{"formula": "amorphous SiO2 with one OH group per six Si atoms (Si36O75H6 model)", "case": "reaction Si-OH + NH3 → Si-NH2 + H2O of one molecule with one Si-OH bond, local geometry of one site picked for a low-energy final state: 1.62 Å bond from the attacked Si (4 O ligands) to the leaving O (bound to 1 H and 1 Si, 114° apart)", "xc": "PBE0-D3(BJ) on r2SCAN+rVV10 geometries", "remark": "the same calculation in r2SCAN+rVV10 missed its lab check on reaction energies; the glass is a bond-switching model", "reaction energy (from the free gas and the empty glass, with the by-product removed to the gas, negative if favourable) [eV]": 0.32}
{"formula": "GaAl7N8", "sg": "Cm", "case": "B on Ga's site, an ordered alloy", "xc": "DD-RSH-CAM", "remark": "a further charge may be stable", "highest stable charge [e]": 2, "lowest stable charge [e]": 0.00}
{"formula": "a-Si3N4 with 4.3 NH2/nm² and 4.3 NH/nm²", "case": "reaction CoCp(CO)2 → CoC7H5O2* (in which the surface's Si-N bond parts; CoCp(CO)2 = dicarbonyl(cyclopentadienyl)cobalt), lateral cell area 1.16 nm², under 10 Pa of gas", "xc": "transition-state theory on HSE06-D3(BJ)//r2SCAN+rVV10", "remark": "r2SCAN+rVV10 missed its lab check on sticking probabilities; its edge-sharing tetrahedra may be unusually reactive; one patch of a glass that a learned potential made; the product can fall back, so it assumes a further step that takes 1 s; the slab has a lower form; with estimated vibrations", "log10 of the net rate per site in s⁻¹, ignoring competing reactions (150 °C)": -12.6, "log10 of the net rate per site in s⁻¹, ignoring competing reactions (250 °C)": -10.6, "log10 of the net rate per site in s⁻¹, ignoring competing reactions (350 °C)": -9.5, "log10 of the net rate per site in s⁻¹, ignoring competing reactions (450 °C)": -9.9}
{"formula": "AlMe3 adsorbed on bare tetragonal SrTiO3(001), SrO-ended", "case": "undissociated, 0.83 molecules/nm²", "xc": "ωB97M-V//r2SCAN+rVV10", "remark": "not checked against measurements; the real surface's reconstruction is left out; counts from the monomer, though the vapour can be largely dimers", "adsorption energy (negative if bound) [eV]": -3.23}
{"formula": "BPSG with an atomic ratio B:P:Si = 3:2:14 (modeled as Si28B6P4O75)", "case": "reaction P=O + HF → P(F)-OH of one molecule with one P=O bond, at one 1.45 Å bond picked as typical, with the attacked P bonded to O at 1.45, O at 1.57, O at 1.57 and O at 1.58 Å, and the double bond's O to P at 1.45 Å, the 2nd of 2 such", "xc": "rev-vdW-DF2 on r2SCAN+rVV10 geometries", "remark": "not checked against measurements; the glass is a bond-switching model", "energy of the molecule beside the bond before it reacts (relative to the free gas and the empty glass) [eV]": -0.79}
{"formula": "layered hexagonal (held flat) GaN with Sc on 16.7% of the cation sites", "case": "clamped to the wurtzite phase's (0001) plane at +3% biaxial strain, one quasi-random Ga40Sc8N48 cell", "xc": "r2SCAN+rVV10", "remark": "not checked against measurements", "energy relative to the wurtzite film [meV per formula unit]": 300.0}
{"formula": "clean (0001)-oriented α-Al2O3 surface", "case": "C atom (bonded to H, 2 C and Pt, and to Al of the surface) of intact adsorbed Pt(MeCp)Me3, adsorbate coverage of 0.73 per nm²", "xc": "r2SCAN on r2SCAN+rVV10 geometries", "Bader charge of C (ground state) [e]": -0.43, "Bader charge of C (with the core hole, counting its charge) [e]": -1.36, "adsorbate's gain of Bader electrons with the core hole (which overstates the charge transfer)": 0.09}
{"formula": "Ge", "case": "substitutional hydrogen, -3 charge state, H relaxes to an interstitial-like position next to the vacated site", "xc": "DFT (PBEsol)", "remark": "rough, as its electronic state depends on the k-points; the host's gap nearly or wholly closes in this functional; rough, as an atom is too loosely held to be harmonic; sensitive to a small gap between the defect's levels", "on-site force constant of H (softest direction) [eV/Å²]": 0.4, "on-site force constant of H (intermediate direction) [eV/Å²]": 0.4, "on-site force constant of H (stiffest direction) [eV/Å²]": 11.6}
{"formula": "gaseous TiCl2(NH3)⁻", "case": "doublet, anion of: amminedichlorotitanium", "xc": "ωB97X-D3(BJ)", "remark": "a ground state's spin is unsure", "highest Hirshfeld spin population on one Cl atom": 0.02, "Hirshfeld spin population on the ammine ligand": -0.45}
{"formula": "Ir(111)-(2×2) with 0.25 ML of O in fcc sites", "case": "Cl atom (in Cl3Si; bonded to Si; one of 2 alike) of reacted Si2Cl6 (split into Cl2Si (on Ir and O), Cl3OSi (with O from the slab, on Ir) and Cl (on Ir)), adsorbate coverage of 0.98 per nm²", "xc": "RPBE ΔSCF on r2SCAN+rVV10 geometries", "remark": "not checked against measurements; other products may be lower; a charge-transfer final state, so the main line may lie higher", "core-level Cl 2p3/2 binding-energy shift (relative to Cl bonded to Si in gaseous Si2Cl6, after adding the adsorbate-free surface's work function) [eV]": -0.84}
{"formula": "gaseous RuMeCl2⁻", "case": "triplet, anion of: dichloro(methyl)ruthenium", "xc": "ωB97M-V//ωB97X-D3(BJ)", "remark": "the singlet is spin-contaminated, so the true gap is probably about twice this", "electronic energy of the singlet relative to the triplet [eV]": 0.36}
{"formula": "a-InGaZnO (In:Ga:Zn = 4:2:3)", "case": "nearest metal to an H on metal at an O vacancy holding two H (charge +2)", "xc": "HSE06 on r2SCAN geometries", "remark": "such values missed their lab check, which had only other elements; a learned potential made the glass", "size of the quadrupole coupling C_Q of ¹¹⁵In (mean over 4 sites where that is In) [MHz]": 279, "size of the quadrupole coupling C_Q of ¹¹⁵In (lowest of 4 sites where that is In) [MHz]": 204, "size of the quadrupole coupling C_Q of ¹¹⁵In (highest of 4 sites where that is In) [MHz]": 361, "scatter (1σ) of the size of the quadrupole coupling C_Q of ¹¹⁵In (over 4 sites where that is In) [MHz]": 75}
{"formula": "gaseous Mo(CO)(CNMe)", "case": "name: carbonyl(methyl isocyanide)molybdenum", "xc": "PBE0-D3(BJ)//ωB97X-D3(BJ)", "remark": "a ground state's spin is unsure", "electronic energy of the quintet relative to the triplet [eV]": 0.18}
{"formula": "reaction Si2H6* → 2 SiH3* on Ni-terminated δ-Ni2Si(100) (axes b < a < c)", "xc": "harmonic transition-state theory on optB88-vdW//rev-vdW-DF2", "remark": "the same calculation in rev-vdW-DF2 missed its lab check on barriers; an earlier saddle may be higher; it probably has a faster way to split", "log10 of the forward rate constant in s⁻¹ (200 °C)": 5.9, "log10 of the forward rate constant in s⁻¹ (300 °C)": 7.3, "log10 of the forward rate constant in s⁻¹ (400 °C)": 8.3, "log10 of the backward rate constant in s⁻¹ (300 °C, per site at unit coverages)": 2.0, "log10 of the reaction probability per collision from the gas (300 °C)": 0.0}
{"formula": "amorphous-phase La2Si2O7", "case": "reaction La-O + H2O → La-OH + H-O of one molecule with one La-O bond, for one 2.16 Å La–O bond chosen for its low-energy transition state, attacked La coordinated by 6 O, leaving O by 3 La, La–O–La angles 127° and 138° to that bond", "xc": "r2SCAN+rVV10", "remark": "a learned potential made the glass; other bonds change too; the attacked bond doesn't fully break", "zero-point correction to the reaction energy (from the free gas and the empty glass) [eV]": 0.09}
{"formula": "zincblende AlN with 50% Er cation substitution", "case": "fully relaxed Al24Er24N48 supercell, one special quasi-random structure", "xc": "r2SCAN+rVV10", "mean Bader charge of Al [e]": 2.47, "mean Bader charge of Er [e]": 1.86, "mean Bader charge of N [e]": -2.17}